First-principles data

Mg3AlB8 [P6/mmm]
functional: r2SCAN
electronic density of states near the Fermi level (within about 0.4 eV): 0.174 states/eV per atom

Y6ZrO12 [R-3], point defect O(i) (q = 0), 38-site supercell
functional: r2SCAN
electronic density of states near the Fermi level (within about 0.4 eV): 0.672 states/eV per atom

Hf6Zn5CoN2 [R-3m], far pair
functional: r2SCAN
electronic density of states near the Fermi level (within about 0.4 eV): 0.502 states/eV per atom
pair binding energy (negative = bound): -0.158 eV

Fe2Rh8Zn2SnPb3 [I4/mmm]
functional: PBEsol
electronic density of states near the Fermi level (within about 0.4 eV): 0.698 states/eV per atom
spin polarization around the Fermi energy: -55.22 %
highest Γ-point phonon frequency of the simulation cell: 214.6 1/cm
highest spin magnetic moment among all atomic sites: 3.170 μ_B
alloy formation enthalpy from the P4/mmm parent compounds FeRh4ZnPb2 and FeRh4ZnSn2: 2.904 meV per atom

theta-CuGa2 [P4/mmm], Ni substituting for Cu, 1 in 8
functional: PBEsol
electronic density of states near the Fermi level (within about 0.4 eV): 0.272 states/eV per atom

Pd2AgAuZn [Cmcm]
functional: r2SCAN
electronic density of states near the Fermi level (within about 0.4 eV): 0.248 states/eV per atom
Voigt–Reuss–Hill shear modulus: 46.08 GPa
Young's modulus (Voigt–Reuss–Hill average): 125.2 GPa
alloy formation enthalpy from the I4/mmm parent compounds Pd2Au2Zn and Pd2Ag2Zn: -21.31 meV per atom
Poisson's ratio (Voigt–Reuss–Hill average): 0.358
v_L (polycrystal): 4.080 km/s

MgScMoO4 [Imma], Ta substituting for Mo, 25% Ta
functional: HSE06
electronic density of states near the Fermi level (within about 0.4 eV): 0.118 states/eV per atom

Ag4AlGa [Pm]
functional: MS0
remark: doubtful: the cell isn't fully relaxed
electronic density of states near the Fermi level (within about 0.4 eV): 0.270 states/eV per atom
alloy formation enthalpy from the Cmmm parent compounds Ag2Al and Ag2Ga: 2.795 meV per atom

Ir2Ni8Zn [C2/m]
functional: HISS
electronic density of states near the Fermi level (within about 0.4 eV): 0.619 states/eV per atom

bcc columbium
functional: r2SCAN
electronic density of states near the Fermi level (within about 0.4 eV): 1.401 states/eV per atom

AlB2N2P [P3m1]
functional: HSE06
remark: doubtful: the k-mesh, or the interpolation on it, may be too coarse
electronic density of states near the Fermi level (within about 0.4 eV): 0.052 states/eV per atom

BaYP2O8 [P-3m1], point defect Cl(O) (1-fold site), 1 out of 24
functional: r2SCAN
electronic density of states near the Fermi level (within about 0.4 eV): 0.664 states/eV per atom